Simulation summary

According to SevenNet-l3i5+D3(BJ) (machine-learned potential), HfSSe (P3m1) (+2.25% shear strain between [1-100] and [0001]) has a lowest zone-center optical phonon frequency (negative if imaginary) of 113.8 cm⁻¹.
According to PBEsol, orthorhombic ZnGeN2 (Pna21) has a longest Ge–X distance (X = first-shell neighbor) of 1.879 Å.
At the HSEsol level, NiCrSe2 (P-3m1, No. 164) (uniaxial strain ∥ [1-100]: -0.8%) shows a theoretical E_g of 0.00 eV.
At the GFN1-xTB (tight binding) level, WNbS4 (P-6m2, No. 187) shows a density of states within about 0.2 eV of the Fermi energy of 0.740 states/eV per atom.
At the MACE-MPA-0 (machine-learned potential) level, PbGe (F-43m, No. 216) shows a G_VRH of 10.88 GPa, an E_Hill of 29.10 GPa, an elastic stiffness c11 of 39.24 GPa, an elastic stiffness c12 of 25.04 GPa and an elastic stiffness c44 of 14.48 GPa.
According to PBEsol, TiGeO4 (Cmmm, No. 65) (remark: doubtful) has an orientationally averaged electronic relative permittivity ε_r,∞ of 5.978.
At the bond-order (force field) level, Cd3SeTe2 (C222, No. 21) (ε_biax = -1.5% in the (100) plane) (remark: doubtful: it relaxed to a cell whose proportions differ from the given one's by over 8%) shows a strain energy of 3.654 meV/atom and a mean in-plane normal stress in the tension-positive convention of -1.412 GPa.
At the MACE-MPA-0 (machine-learned potential) level, ordered Cs0.5K0.5NbO3 (P4/mmm, No. 123) shows a lowest zone-center optical phonon frequency (negative if imaginary) of -295.4 cm⁻¹.